Computed values

When MgCd3Te3Se (R3m) is calculated with MACE-MPA-0+D3(BJ) (machine-learned potential), the volume is 32.9 Å³/atom.
When an In3Te2(11-20) slab (R-3m) (6.5 Å thick film) is calculated with r2SCAN, the calculated bandgap is 0.00 eV.
When IrCu (Pmmn) is calculated with r2SCAN, the volume is 13.2 Å³/atom.
When an Ir3Co(11-20) slab (R-3m) (6.7 Å thick film) is calculated with PBEsol, the surface energy σ is 3.21 J m⁻².
When a neutral In-on-Al antisite in Ag6InAl (R-3) (32-atom cell, from the pure elements) is calculated with PBEsol, the formation energy is -0.02 eV.
We ran PBEsol on Bi substituting for Si (site 3 of 3) in Mg9Si5 (P63/m) (1 in 10) and found that its ΔE_sub is 0.05 eV.
We ran HSE06 on a ScFe4Si2(001) slab (P42/mnm) (5.6 Å thick film) (remark: doubtful) and found that its electron work function is 4.43 eV.
When C substituting for S (4-fold site) in Bi2OS2 (P4/nmm) (25% C) is calculated with optB88-vdW (remark: doubtful: the moment doesn't fit the electron count, so bands are partly filled on this k-mesh), the total magnetization of the cell is 1.387 μ_B and the highest spin magnetic moment among all atomic sites is 0.522 μ_B.